First-principles data

| Crystal | Case | Functional | Remark | Absolute difference in E_vac between the top and bottom surfaces [eV] | Ionization energy shift with respect to the bare film (referenced to the bulk band edge, average of both faces) [eV] |
|---|---|---|---|---|---|
| isolated slab with 6 metal-atom layers built from bulk P21/c ZrO2 in the (001) orientation | with 1 HF taken up on each face per 27 Å² cell | r²SCAN+rVV10 | not checked against measurements; sensitive to the arrangement of H | 0.00 | 0.18 |